Calculated properties

With DFT-PBE, we obtain for BiK4SbO5 (Amm2) (remark: doubtful: the cell and its end members may not have kept one structure) an energy of mixing from K4Sb2O5 and K4Bi2O5 in the Amm2 structure of 18.98 meV/atom.